Calculated properties

optB88-vdW//r2SCAN+rVV10 run on methylated amorphous SiO2 as a model for SiOCH, with 2.8 Si–CH3 nm⁻² and 1.4 OH nm⁻², full inhibitor layer of phenol (bound by phenol → C6H5O* + H*, opening a bond of the surface), inhibitor coverage 3.4 nm⁻² (molecules), 1.45 nm² cell (remark: r2SCAN+rVV10 missed its lab check on layers' densities and losses; one patch of a glass that a learned potential made; the slab may have a lower form; this layer may not form) finished: average reaction energy per molecule = -0.96 eV
rev-vdW-DF2//r2SCAN+rVV10 run on bare Mo(110), full inhibitor layer of hexafluoroacetylacetone (enol) (bound by Hhfac → C5HO2F6* + ½ H2), 1.54 nm² cell, 2.6 molecules per nm² (remark: r2SCAN+rVV10 missed its lab check on layers' densities and losses) finished: average reaction energy per molecule = -3.34 eV, ΔEr of re-attaching the weakest-held molecule = -2.43 eV